Simulation summary

r2SCAN+rVV10 predicts that scandium palladium arsenide (ScPdAs) (space group Pnma) has a crystal density of 7.41 g/cc, an energy above the lowest-energy combination of other phases of -28 meV/atom, an atomization energy per atom of 5.14 eV atom⁻¹ and an electronic DOS g(E_F) of 0.03 per eV per atom. r2SCAN gives titanium phosphide (TiP) (space group F-43m) a formation energy from the elements of -0.6 eV atom⁻¹. Measurements on TiP (hexagonal, P63/mmc) find a formation enthalpy of -283 kJ/mol, or -1.47 eV/atom (298 K). PBEsol predicts that the Ni-Pd compound NiPd2 (space group Immm) has a bulk modulus B_0 of 207 GPa. r2SCAN predicts that aluminum carbide (Al2C) (space group P2_1/c) has a formation energy from the elements of -0.1 eV atom⁻¹. r2SCAN+U gives Mo3O5 (space group P-3c1) a mean atomic volume of 12 Å³/atom. r2SCAN predicts that the Nb-Zn compound NbZn (space group P4/mmm) has a formation energy from the elements of -0.1 eV atom⁻¹. r2SCAN+rVV10 predicts that CuTaF8 (space group P-1) (no spin) has a mean atomic volume of 13 Å³/atom. HSE06 predicts that manganese dicyanamide (MnC4N6) has a theoretical electronic band gap of 4.9 eV. r2SCAN predicts that chromium hafnium niobium selenide (Cr5HfNb6Se18) (space group P-31m) has a magnetic moment of 0.5 μB/atom. r2SCAN+U gives lutetium copper oxide (LuCu2O4) (space group I4_1/a) a mean atomic volume of 11 Å³/atom. r2SCAN+rVV10 gives Al2ZnGeSe6 (space group Fdd2) a formation energy from the elements of -0.8 eV atom⁻¹. r2SCAN gives zinc tantalum nitride (ZnTa2N4) (space group P-3m1) a magnetic moment of 0.0 μB/atom. r2SCAN+rVV10 predicts that MgBeTe2 (space group R3m) has a formation energy from the elements of -0.7 eV atom⁻¹. r2SCAN gives the La-Th-Co compound LaTh3Co8 (space group P-4m2) a modulus of rigidity of 28 GPa and a modulus of elasticity of 76 GPa. r2SCAN+rVV10 gives Sn2Se3 (space group R-3m) a formation energy from the elements of -0.4 eV atom⁻¹. r2SCAN+rVV10 gives Ga3SbAs2 (space group Imm2) a theoretical electronic band gap of 0.6 eV. r2SCAN+U gives Li2FeF4 (space group P-42m) a formation energy from the elements of -2.8 eV atom⁻¹. HSE06 predicts that tantalum vanadium oxide (TaVO5) (space group P4/n) has a theoretical electronic band gap of 3.3 eV. r2SCAN gives the Mn-Fe compound MnFe2 (space group Cmcm) (remark: the magnetic order is undecided) a largest atom-resolved magnetic moment of 3.61 μB, a saturation magnetization of 2.78 T and a magnitude of the spin polarisation P at the Fermi energy of 52 %. r2SCAN gives HfMn3Co8Si4 (space group Pm-3m) a modulus of rigidity of 115 GPa and a modulus of elasticity of 294 GPa. r2SCAN+rVV10 gives Cs2V2Te2S (space group Cmmm) a formation energy from the elements of -1.0 eV atom⁻¹. r2SCAN predicts that TiWSn2 (space group P-3m1) has a mean atomic volume of 24 Å³/atom. PBEsol+DMFT at 600 K with a fixed double counting, paramagnetic predicts that the V-Rh-Bi compound VRhBi (space group F-43m) (double counting: fixed, kelvin: 600) has a theoretical paramagnetic-phase band gap from dynamical mean-field theory of 0.0 eV, a mass enhancement m*/m from DFT+DMFT of 2.60, a DMFT Sommerfeld coefficient C_el/T per formula unit of 39.6 mJ/(mol K²), a largest PM-state long-lived site magnetic moment along one axis calculated with DMFT of 1.60 μB and a largest equal-time local moment ⟨m_z²⟩^(1/2) from dynamical mean-field theory (DMFT) of 2.40 μB. r2SCAN+U predicts that V2SiO6 (space group P2_1) has a crystal density of 3.91 g/cc and an energy above the lowest-energy combination of other phases of 53 meV/atom. r2SCAN gives lutetium molybdenum oxide (Lu2MoO5) (space group C2/m) a mean atomic volume of 13 Å³/atom. r2SCAN+rVV10 predicts that Fe2(S2)(SO4)2·22H2O (space group P-1) has a modulus of rigidity of 8 GPa and a modulus of elasticity of 22 GPa. r2SCAN predicts that CrMn2TeS2 (space group Ibam) has a formation energy from the elements of -0.8 eV atom⁻¹. r2SCAN predicts that HfFeCu2 (space group Pmmn) has a mean atomic volume of 14 Å³/atom. r2SCAN predicts that the W-Re compound WRe3 (space group P4_2/mmc) has a mean atomic volume of 15 Å³/atom. r2SCAN predicts that SnSr3OSe4 (space group Pmc2_1) has a crystal density of 4.83 g/cc, an energy above the lowest-energy combination of other phases of 17 meV/atom and an atomization energy per atom of 4.35 eV atom⁻¹. r2SCAN gives SrLa5Ni2N6 (space group P4/nmm) a bulk modulus B_0 of 116 GPa. spin-polarised G₀W₀@HSE06 (with PBEsol+U's spin-orbit coupling added) predicts that Ag3Mn(NO3)F6 (space group P1) (start: HSE06) has a G0W0(HSE06) quasiparticle gap including SOC of 5.03 eV, a conduction band edge spin splitting (HSE06+G0W0 with SOC) of 0.31 eV and an E(lowest empty d) − E_CBM (G₀W₀/HSE06 + SOC) of 0.00 eV.